{"formula": "reaction Mo(CH2CHCH2)Cp(CO)2* → Mo(cyclo[CCHCHCHCH])(CH2CHCH2)(CO)2* + H* on Mo(110) precovered with 4.6 H per nm²", "case": "surface cell area 1.75 nm²", "xc": "harmonic transition-state theory on rev-vdW-DF2", "remark": "this method missed its lab check on clean surfaces' barriers; a bond is so stretched that an adsorbate may be little more than its pieces; an adsorbed state may be short-lived; the barrier may be far too high, as the path may not begin at the reactant's lowest pose; may be too fast, as any rise to the separated fragments isn't counted", "log10 of the forward rate constant in s⁻¹ (200 °C)": 2.6, "log10 of the forward rate constant in s⁻¹ (300 °C)": 4.3, "log10 of the forward rate constant in s⁻¹ (400 °C)": 5.5}